Task: estimate the PBEsol result for La2RuRhGe2 (P-4m2).
Answer: density 8.17 g/cm³ and states at Fermi level 0.52 per eV per atom

Task: estimate the r2SCAN result for ordered MnCoNiSn0.5Ge0.5 (R-3m).
Answer: bulk modulus 157 GPa

Task: estimate the r2SCAN+rVV10 result for NaGaSe2 (Fdd2).
Answer: net magnetic moment 0.00 μB per atom

Task: estimate the r2SCAN result for Cr2SnO6 (P42/mnm).
Answer: density 5.71 g/cm³, energy above competing phases 74 meV/atom, cohesive energy 5.04 eV/atom and states at Fermi level 0.10 per eV per atom

Q: What does r2SCAN give for Pd7Al13 (Pm)?
A: The formation energy is -0.69 eV per atom.

Task: estimate the a hydrogen-like model (on r2SCAN's band mass) result for Al_Be in ZnBeO2 (I-42d) (remark: a hydrogen-like estimate).
Answer: defect's deepest level by HSE06, from the nearer band edge 0.07 eV and dopant donor level below the conduction-band bottom, by HSE06 0.07 eV

Task: estimate the r2SCAN result for U4Ru7Ge6 (Im-3m).
Answer: volume 17.1 Å³ per atom

Q: What does r2SCAN+rVV10 give for Cs3Ga7Si6Sb4 (F-43m)?
A: The volume is 25.3 Å³ per atom.